Within OFR2, Cd_Ga in Au₂GaSrZn (space group I4̄m2, tetragonal) (1 in every 5 substituted) (remark: doubtful: it includes the strain energy of another functional's geometry) is found to have a substitution energy of 0.30 eV.
Si_C (next to 3 Ta and 3 Zr) in C₂NTaZr₂ (space group P3m1, trigonal) (1 in every 8 substituted) was studied in HSE06, where its substitution energy equals 3.40 eV.
Within rev-vdW-DF2, Au_Cu in Al₆CuNi₃ (space group P3m1, trigonal) (1 in every 4 substituted) (remark: doubtful: it includes the strain energy of another functional's geometry) is found to have a substitution energy of -0.18 eV.
Ba_Sr in Ga₄Ir₂RuSr (space group R3̄m, rhombohedral) (1 in every 4 substituted) was studied in HSE06, where its substitution energy equals 0.35 eV.
Si_W (site 2 of 2) in monoclinic tungsten trioxide (space group P2₁/c, monoclinic) (1 in every 8 substituted) was studied in r2SCAN (remark: doubtful), where its substitution energy equals 3.74 eV.
Within r2SCAN, Cr_Ni in β1-trinickel silicide (1 in every 24 substituted) is found to have a substitution energy of 0.75 eV.
Ge substituting for Sb in Ga2SbS4 (space group I4/m) (1 in 4) was studied in r2SCAN, where its substitution energy equals 0.18 eV.
Ni_Cu in Al₄CuLa₂Pd₃ (space group P4̄m2, tetragonal) (1 in every 4 substituted) was studied in BEEF-vdW (remark: doubtful: it includes the strain energy of another functional's geometry), where its substitution energy equals -0.37 eV.
Within r2SCAN, Pb_Ge in CGeMn₃ (space group R3̄m, rhombohedral) (1 in every 7 substituted) is found to have a substitution energy of 0.49 eV.
Ni_Pd in Au₅MgPd₂ (space group Pbam, orthorhombic) (1 in every 8 substituted) was studied in HSE06, where its substitution energy equals 1.13 eV.
Al_Si (site 1 of 2) in C₅MoSi₂Ta₂ (space group P3m1, trigonal) (1 in every 8 substituted) was studied in r2SCAN-L (remark: doubtful: it includes the strain energy of another functional's geometry), where its substitution energy equals -0.65 eV.
Within PBEsol, Tl_Al in AlIn₂Zr₃ (space group P4/mmm, tetragonal) (1 in every 4 substituted) is found to have a substitution energy of 0.75 eV.